{"formula": "Cu13Ge2", "sg": "P-1", "case": "(113) surface", "xc": "r²SCAN", "surface energy [J/m2]": 1.24}
{"formula": "La₂SnO₅", "sg": "Pnma, #62", "case": "Se_Sn", "xc": "the study of a defect in HSE06 (with r2SCAN's lattice and size correction)", "defect's donor level by HSE06, below the conduction-band bottom [eV]": 2.65, "defect's deepest level by HSE06, from the nearer band edge [eV]": 1.84}
{"formula": "Tb₁₀In₃Sb₃", "sg": "P6̄2m, #189", "xc": "r2SCAN+rVV10", "shear modulus [GPa]": 44, "Young's modulus [GPa]": 109}
{"formula": "HfCuGeAs", "sg": "P4/nmm, #129", "xc": "r²SCAN", "energy of formation [eV/atom]": -0.56}